{"formula": "ZnInGaO4", "sg": "R3m", "case": "iridium at the zinc position, ordered model, q = +3, n_def = 1×10²⁰ cm⁻³, without phonon-carrier scattering", "xc": "r2SCAN + T-matrix and Boltzmann transport", "remark": "this method missed its lab check on dopants that give free carriers; the defect's scattering is probably a little low; the real, disordered material conducts heat much less well", "average inverse relaxation time for phonon-defect scattering at 0.5 THz (force-constant change ΔK only) [ns⁻¹]": 0.041, "average inverse relaxation time for phonon-defect scattering at 1 THz (force-constant change ΔK only) [ns⁻¹]": 0.97, "average inverse relaxation time for phonon-defect scattering at 1.5 THz (force-constant change ΔK only) [ns⁻¹]": 8.5, "average inverse relaxation time for phonon-defect scattering at 2 THz (force-constant change ΔK only) [ns⁻¹]": 58, "average inverse relaxation time for phonon-defect scattering at 3 THz (force-constant change ΔK only) [ns⁻¹]": 97, "average inverse relaxation time for phonon-defect scattering at 4 THz (force-constant change ΔK only) [ns⁻¹]": 120}